Relaxed structures from a DFT study of Mg on Al's site at the Al core of the 90° Shockley partial in AlAs (F-43m)

They can include metastable forms and reference structures, such as a clean host or a free molecule. Learned potentials proposed many of the starting structures, and made any amorphous part.

The defect in the dipole's cell (Al287As288Mg, charge +2, net moment 1 μB), relaxed in r2SCAN:
576
Lattice="19.6482 -19.728 0.0167 22.0094 19.728 -0.0284 0 0 16.0645" pbc="T T T"
As 20.44 -16.854 0.019
Al 22.727 -16.004 0.022
As 15.683 -13.572 0.015
As 22.629 -13.549 0.015
Al 18.006 -12.741 0.016
Al 24.908 -12.672 0.008
As 10.992 -10.28 0.026
As 17.981 -10.278 0.008
Al 20.301 -9.451 0.006
Al 29.543 -6.203 0.019
Al 8.685 -6.066 0.018
As 36.292 -3.8 -0.007
As 29.611 -3.737 0.013
As 8.694 -3.558 0.015
Al 3.851 -2.863 0.022
Al 1.128 0.423 0.03
As 35.476 2.824 0.012
As 7.582 3.043 -0.004
Al 37.803 3.697 -0.008
As 16.693 6.128 -0.003
As 30.645 6.113 0.039
As 23.626 6.18 -0.005
Al 19.003 6.965 -0.007
Al 25.961 7.002 0.004
Al 32.986 6.958 0.007
As 12.156 9.435 -0.01
As 19.053 9.425 0.002
As 26.016 9.472 0.001
Al 14.461 10.222 0.026
Al 21.358 10.27 -0.005
Al 28.349 10.306 0.015
As 21.336 12.735 -0.007
As 28.36 12.792 -0.002
Al 16.731 13.481 -0.004
Al 23.646 13.565 -0.008
As 23.546 16.029 -0.017
Al 18.9 16.825 -0.019
As 3.489 -0.409 0.099
Al 7.69 0.647 0.055
Al 30.627 3.631 0.098
As 14.439 12.666 0.072
Al 31.93 -3.017 0.23
As 32.485 -0.61 0.746
As 34.788 -0.621 1.752
As 12.288 -3.652 1.924
As 28.845 -0.467 1.935
As 14.99 -0.404 1.903
Al 17.358 0.405 1.948
Al 24.353 0.435 1.925
As 16.986 -16.852 2.019
Al 19.295 -16.016 2.028
As 19.176 -13.561 2.022
As 26.054 -13.468 2.012
Al 14.479 -12.781 2.024
Al 21.481 -12.73 2.024
As 14.481 -10.302 2.018
As 21.453 -10.273 2.013
As 28.332 -10.237 1.999
Al 16.815 -9.464 2.017
Al 30.654 -9.505 2.008
Al 9.829 -9.416 2.035
Al 23.754 -9.433 2.014
As 30.649 -7.075 2.012
As 16.864 -6.994 2.013
As 23.79 -6.979 2.004
As 9.854 -6.919 2.028
Al 19.199 -6.169 2.007
Al 26.098 -6.168 2.003
Al 12.213 -6.123 1.975
As 19.332 -3.706 2.003
As 26.197 -3.708 1.993
As 5.101 -3.641 2.028
Al 35.162 -3.052 2.018
Al 14.678 -2.855 1.976
Al 21.669 -2.862 1.992
Al 28.505 -2.926 2.011
Al 7.451 -2.806 2.047
As 21.998 -0.41 1.97
Al 39.342 0.427 1.977
Mg 10.477 0.514 1.99
As 4.222 2.893 2.017
As 17.695 2.851 1.983
As 24.672 2.883 1.983
As 10.857 3.028 2.009
Al 34.197 3.576 2.023
Al 13.156 3.746 1.994
Al 20.018 3.696 1.985
Al 27.044 3.684 1.997
Al 6.45 3.832 2.029
As 34.147 6.072 2.005
As 13.269 6.191 1.999
As 20.151 6.154 1.998
As 27.13 6.153 2.006
Al 15.576 6.969 2.005
Al 22.468 6.999 2
Al 29.478 6.958 2.049
Al 8.704 7.061 1.971
As 15.607 9.415 2.026
As 29.514 9.446 2.023
As 22.523 9.463 2.003
Al 17.905 10.243 2.01
Al 24.845 10.297 2.005
As 17.878 12.699 2.013
As 24.839 12.768 2
Al 20.169 13.542 2.001
Al 27.166 13.607 2.005
As 20.06 16.003 1.988
Al 22.349 16.846 1.988
As 22.023 19.302 1.999
Al 32.943 -6.304 2.122
Al 4.684 0.468 2.072
As 7.196 -0.316 2.215
As 31.76 2.782 2.153
As 32.9 -3.869 2.266
Al 31.078 0.413 2.474
As 11.779 -0.508 3.909
As 38.135 -0.429 3.925
Al 27.694 0.42 3.891
Al 35.751 0.411 3.889
As 20.45 -16.855 4.034
As 15.68 -13.581 4.027
As 22.629 -13.559 4.033
Al 18.004 -12.749 4.027
Al 24.914 -12.707 4.041
As 10.992 -10.289 4.036
As 17.984 -10.287 4.02
As 24.881 -10.264 4.024
Al 20.302 -9.457 4.02
Al 27.183 -9.467 4.014
Al 13.324 -9.439 4.022
As 13.355 -6.954 4.01
As 20.348 -6.997 4.01
As 27.186 -7.032 4.013
Al 29.505 -6.329 4.02
Al 22.661 -6.156 4.01
Al 15.705 -6.144 4.015
Al 8.692 -6.047 4.044
As 29.496 -3.911 4.003
As 36.3 -3.775 4.047
As 15.807 -3.668 4.014
As 22.787 -3.698 3.999
Al 3.838 -2.873 4.029
Al 11.205 -2.857 3.998
Al 18.181 -2.868 4.003
Al 25.104 -2.869 3.997
As 3.522 -0.413 4.038
As 18.468 -0.414 3.987
As 25.388 -0.414 3.965
Al 1.168 0.426 4.006
Al 14.016 0.404 3.988
Al 20.845 0.422 3.978
As 28.199 2.843 4.027
As 14.288 2.86 3.973
As 21.162 2.872 3.989
As 35.455 2.851 4.01
As 7.537 3.068 4.046
Al 16.59 3.688 3.993
Al 23.504 3.71 3.989
Al 37.799 3.689 3.992
Al 9.812 3.916 3.998
As 16.705 6.143 4.011
As 23.627 6.173 4.002
As 9.828 6.332 4.001
Al 32.986 6.947 4.02
Al 12.149 7.034 3.999
Al 19.012 6.971 4.007
Al 25.962 6.997 4.01
As 19.055 9.428 4.013
As 12.154 9.466 4.012
As 26.017 9.471 4.011
Al 14.47 10.212 4.041
Al 21.358 10.27 4.011
Al 28.35 10.307 4.023
As 21.334 12.732 4.007
As 28.366 12.797 4.013
Al 16.734 13.496 4.029
Al 23.642 13.561 4.005
As 23.537 16.024 3.994
Al 18.898 16.846 3.987
Al 22.738 -16.011 4.055
As 8.727 -3.527 4.06
Al 30.613 3.624 4.149
As 30.64 6.106 4.081
As 14.458 12.646 4.087
Al 31.708 -3.041 4.268
Al 8.065 0.704 4.389
As 31.187 -0.622 4.801
Al 10.404 0.636 5.494
As 28.872 -0.612 5.773
As 34.816 -0.485 5.927
Al 39.327 0.414 5.939
As 16.965 -16.864 6.029
Al 19.281 -16.031 6.041
As 19.167 -13.573 6.037
Al 14.514 -12.746 6.036
Al 21.474 -12.741 6.041
As 14.499 -10.278 6.025
As 21.445 -10.283 6.03
As 28.329 -10.226 6.034
Al 16.829 -9.455 6.024
Al 30.65 -9.488 6.041
Al 9.827 -9.432 6.047
Al 23.745 -9.443 6.03
As 30.648 -7.053 6.049
As 16.876 -6.99 6.01
As 23.776 -6.992 6.022
As 9.847 -6.939 6.048
Al 19.208 -6.166 6.014
Al 26.084 -6.197 6.022
Al 12.203 -6.134 6.044
As 5.029 -3.704 6.038
As 19.341 -3.705 5.999
As 26.159 -3.747 6.015
Al 28.471 -3.032 6
Al 21.675 -2.86 6.004
Al 35.139 -2.949 6.036
Al 7.342 -2.836 6.046
Al 14.663 -2.846 6.045
As 21.985 -0.408 5.983
Al 17.379 0.413 6.032
Al 24.319 0.446 5.981
As 17.714 2.859 6.003
As 24.651 2.891 6.005
As 10.945 2.992 5.951
Al 20.037 3.697 6.003
Al 27.012 3.704 6.011
Al 13.228 3.765 5.964
As 34.194 6.15 6.027
As 13.281 6.204 5.998
As 20.157 6.156 6.013
As 27.117 6.166 6.024
Al 15.589 6.981 6.02
Al 22.473 6.99 6.012
Al 8.69 7.071 6.018
As 15.612 9.424 6.048
As 22.517 9.452 6.018
As 29.505 9.453 6.038
Al 17.914 10.24 6.023
Al 24.836 10.275 6.019
As 17.89 12.689 6.025
As 24.812 12.739 6.015
Al 20.174 13.552 6.014
Al 27.132 13.563 6.017
As 20.062 16.016 5.997
Al 22.354 16.854 6.002
As 22.045 19.314 5.98
As 26.051 -13.493 6.063
Al 32.952 -6.295 6.107
As 12.269 -3.657 6.064
As 14.992 -0.385 6.095
Al 4.522 0.429 6.106
As 4.213 2.881 6.053
Al 34.274 3.687 6.053
Al 6.462 3.794 6.077
Al 29.464 6.974 6.065
As 32.919 -3.856 6.195
As 6.809 -0.42 6.168
As 31.938 2.83 6.173
Al 32.599 0.453 6.488
As 10.322 -0.407 7.774
As 25.536 -0.404 7.934
Al 27.927 0.426 7.905
Al 35.976 0.391 7.887
As 15.683 -13.577 8.045
Al 18.006 -12.746 8.045
As 17.983 -10.283 8.035
As 24.893 -10.232 8.041
Al 13.331 -9.469 8.04
Al 20.301 -9.452 8.036
Al 27.197 -9.419 8.037
As 13.384 -6.999 8.024
As 20.347 -6.989 8.025
As 27.228 -6.971 8.036
Al 15.728 -6.178 8.023
Al 22.661 -6.149 8.027
As 36.294 -3.798 8.024
As 15.862 -3.715 8.007
As 22.794 -3.685 8.014
As 29.612 -3.737 8.046
Al 18.22 -2.884 8.014
Al 25.115 -2.851 8.014
Al 10.877 -2.836 7.964
As 18.565 -0.436 7.991
As 38.287 -0.439 7.979
Al 20.886 0.426 7.993
As 35.475 2.822 8.043
As 7.627 2.892 8.04
As 21.174 2.876 8.013
As 28.226 2.864 7.999
As 14.339 3.029 8.011
Al 16.665 3.746 8.016
Al 23.508 3.718 8.016
Al 37.803 3.692 8.022
Al 9.863 3.813 7.965
As 9.843 6.246 8.001
As 16.733 6.187 8.03
As 23.623 6.175 8.025
Al 12.153 7.006 8.009
Al 19.038 6.996 8.025
Al 25.956 6.988 8.035
Al 32.984 6.954 8.039
As 12.156 9.439 8.021
As 19.064 9.448 8.035
As 26 9.453 8.033
Al 21.367 10.28 8.027
Al 28.329 10.272 8.047
As 21.334 12.74 8.025
As 28.312 12.743 8.033
Al 16.733 13.483 8.028
Al 23.642 13.563 8.024
As 23.532 16.024 8.015
Al 18.904 16.825 8.011
As 20.434 -16.859 8.054
Al 22.723 -16.015 8.067
As 22.626 -13.556 8.052
Al 24.906 -12.679 8.054
As 10.99 -10.286 8.059
Al 29.544 -6.204 8.051
Al 8.625 -6.14 8.055
As 8.545 -3.671 8.063
Al 3.831 -2.867 8.056
As 3.472 -0.417 8.13
Al 1.124 0.417 8.06
Al 7.982 0.432 8.141
Al 14.073 0.628 8.148
Al 30.625 3.629 8.13
As 30.643 6.11 8.071
Al 14.462 10.225 8.057
As 14.439 12.669 8.104
Al 31.932 -3.018 8.262
As 32.487 -0.61 8.779
Al 11.524 0.662 9.572
As 34.791 -0.622 9.783
As 12.273 -3.622 9.907
As 26.059 -13.515 10.038
As 14.487 -10.315 10.047
As 21.449 -10.272 10.044
As 28.331 -10.248 10.033
Al 16.819 -9.474 10.044
Al 30.651 -9.508 10.041
Al 23.749 -9.427 10.044
As 30.648 -7.078 10.045
As 16.874 -7.005 10.035
As 23.787 -6.973 10.036
Al 19.206 -6.173 10.035
Al 26.095 -6.161 10.037
Al 12.204 -6.113 9.992
As 19.346 -3.708 10.026
As 26.195 -3.702 10.026
Al 14.699 -2.869 9.99
Al 21.68 -2.858 10.021
Al 28.505 -2.924 10.044
As 28.841 -0.466 9.967
As 15.198 -0.439 10.022
As 22.012 -0.406 9.996
Al 17.511 0.416 10.008
Al 24.363 0.437 9.955
Al 39.34 0.424 10.011
As 4.228 2.872 10.048
As 17.738 2.869 10.025
As 24.674 2.885 10.017
As 10.952 2.996 9.984
Al 20.053 3.707 10.026
Al 27.045 3.684 10.031
Al 6.481 3.767 10.02
Al 13.232 3.825 10.033
As 34.146 6.068 10.038
As 13.288 6.249 10.035
As 20.165 6.163 10.034
As 27.13 6.152 10.04
Al 8.695 7.047 9.999
Al 15.603 6.996 10.042
Al 22.478 7.001 10.035
As 22.522 9.463 10.037
Al 17.913 10.255 10.044
Al 24.841 10.288 10.04
As 17.879 12.707 10.047
As 24.823 12.755 10.036
Al 20.171 13.546 10.036
Al 27.145 13.588 10.042
As 20.058 16.005 10.024
Al 22.346 16.846 10.024
As 22.019 19.301 10.034
As 16.98 -16.855 10.053
Al 19.288 -16.018 10.06
As 19.171 -13.563 10.054
Al 14.48 -12.791 10.055
Al 21.476 -12.73 10.054
Al 9.829 -9.423 10.07
As 9.849 -6.926 10.059
As 5.057 -3.67 10.068
Al 35.162 -3.053 10.05
Al 7.38 -2.797 10.104
Al 4.675 0.433 10.113
Al 34.195 3.574 10.055
Al 29.478 6.954 10.084
As 15.615 9.435 10.061
As 29.513 9.441 10.056
Al 32.942 -6.305 10.155
As 31.757 2.782 10.186
As 32.901 -3.87 10.299
As 7.071 -0.341 10.267
Al 31.076 0.412 10.505
As 11.834 -0.419 11.746
Al 27.693 0.422 11.926
Al 35.75 0.41 11.922
Al 24.91 -12.709 12.045
As 24.879 -10.265 12.046
Al 27.181 -9.467 12.041
Al 13.327 -9.447 12.043
As 13.365 -6.964 12.013
As 20.348 -6.995 12.043
As 27.184 -7.032 12.044
Al 15.718 -6.163 12.036
Al 22.659 -6.153 12.043
As 29.495 -3.911 12.035
As 15.838 -3.694 12.017
As 22.787 -3.693 12.033
Al 18.207 -2.875 12.027
Al 25.103 -2.865 12.032
Al 11.218 -2.812 11.968
As 25.386 -0.41 12.002
As 38.134 -0.43 11.96
Al 14.11 0.408 12.023
Al 20.899 0.424 12.026
As 14.307 2.873 12.009
As 21.176 2.876 12.037
As 35.453 2.85 12.044
Al 16.61 3.695 12.031
Al 23.514 3.714 12.03
Al 37.797 3.687 12.026
Al 9.83 3.845 12.018
As 16.713 6.149 12.047
As 23.633 6.177 12.04
As 9.844 6.273 11.998
Al 12.149 7.037 12.04
Al 19.02 6.975 12.041
Al 25.967 7.001 12.045
As 19.057 9.431 12.048
As 12.15 9.468 12.048
As 26.022 9.474 12.045
Al 21.36 10.271 12.046
As 21.331 12.731 12.043
As 28.373 12.804 12.045
Al 23.639 13.559 12.042
As 23.529 16.019 12.035
Al 18.897 16.845 12.022
As 20.445 -16.855 12.066
Al 22.734 -16.014 12.066
As 15.679 -13.583 12.061
As 22.624 -13.56 12.061
Al 18.003 -12.749 12.06
As 10.993 -10.29 12.071
As 17.983 -10.288 12.053
Al 20.301 -9.456 12.051
Al 29.504 -6.329 12.053
Al 8.699 -6.032 12.072
As 36.298 -3.776 12.082
As 8.738 -3.505 12.077
Al 3.827 -2.875 12.07
As 3.49 -0.419 12.081
As 18.549 -0.424 12.051
Al 1.151 0.424 12.05
As 28.199 2.844 12.062
As 7.562 3.005 12.051
As 30.64 6.106 12.117
Al 32.987 6.946 12.054
Al 14.469 10.211 12.077
Al 28.355 10.313 12.056
As 14.457 12.645 12.122
Al 16.733 13.496 12.065
Al 30.613 3.624 12.183
Al 31.708 -3.041 12.3
Al 8.126 0.626 12.352
As 31.186 -0.623 12.833
Al 10.463 0.62 13.477
As 28.872 -0.613 13.806
As 16.875 -6.991 14.046
Al 19.207 -6.167 14.049
Al 12.223 -6.136 14.037
As 12.321 -3.666 14.009
As 19.341 -3.707 14.038
As 26.158 -3.747 14.048
Al 28.469 -3.032 14.033
Al 14.707 -2.872 14.04
Al 21.676 -2.861 14.043
As 34.814 -0.485 13.961
As 21.998 -0.41 14.043
Al 24.328 0.448 14.027
Al 39.32 0.415 13.979
As 17.701 2.855 14.048
As 24.656 2.894 14.045
As 10.931 2.989 13.988
Al 20.027 3.696 14.045
Al 27.015 3.708 14.047
Al 6.45 3.822 14.033
Al 13.217 3.755 14.008
As 13.278 6.196 14.033
Al 22.472 6.992 14.049
Al 8.702 7.053 14.016
As 24.824 12.747 14.049
Al 20.172 13.55 14.049
As 20.06 16.014 14.034
Al 22.35 16.854 14.039
As 22.034 19.314 14.024
As 16.964 -16.862 14.064
Al 19.28 -16.027 14.071
As 19.166 -13.57 14.071
As 26.05 -13.474 14.068
Al 14.514 -12.743 14.069
Al 21.473 -12.738 14.068
As 14.498 -10.275 14.055
As 21.443 -10.281 14.062
As 28.333 -10.24 14.05
Al 16.829 -9.455 14.058
Al 30.65 -9.488 14.076
Al 9.832 -9.419 14.08
Al 23.745 -9.443 14.055
As 30.646 -7.053 14.082
As 23.775 -6.992 14.052
As 9.862 -6.921 14.072
Al 32.951 -6.296 14.141
Al 26.083 -6.197 14.053
As 5.06 -3.688 14.071
Al 35.137 -2.949 14.07
Al 7.39 -2.836 14.092
As 15.043 -0.423 14.098
Al 4.51 0.437 14.123
Al 17.403 0.407 14.062
As 4.212 2.888 14.069
Al 34.274 3.687 14.086
As 20.153 6.154 14.051
As 27.121 6.172 14.06
As 34.195 6.15 14.061
Al 15.584 6.974 14.057
Al 29.467 6.982 14.1
As 15.61 9.418 14.083
As 22.52 9.454 14.052
As 29.511 9.463 14.071
Al 17.911 10.235 14.058
Al 24.841 10.282 14.054
As 17.889 12.686 14.06
Al 27.148 13.576 14.051
As 32.917 -3.857 14.228
As 6.825 -0.416 14.167
As 31.939 2.831 14.207
Al 32.598 0.454 14.52
As 11.223 -0.318 15.707
Al 27.929 0.426 15.941
Al 35.973 0.392 15.922
As 13.38 -6.987 16.048
Al 18.208 -2.886 16.05
Al 25.113 -2.854 16.049
Al 11.106 -2.769 15.969
As 18.535 -0.437 16.048
As 25.54 -0.408 15.975
As 38.282 -0.44 16.016
Al 13.724 0.444 15.993
Al 20.864 0.424 16.04
As 14.223 2.87 16.04
As 21.166 2.874 16.05
As 28.229 2.864 16.033
Al 9.884 3.838 16.029
As 9.835 6.266 16.02
Al 12.153 7 16.047
As 24.894 -10.228 16.066
Al 13.332 -9.458 16.069
Al 27.203 -9.427 16.059
As 20.344 -6.989 16.063
As 27.23 -6.978 16.063
Al 15.726 -6.171 16.058
Al 22.66 -6.153 16.061
As 15.851 -3.71 16.051
As 22.792 -3.69 16.053
Al 16.556 3.669 16.05
Al 23.503 3.721 16.051
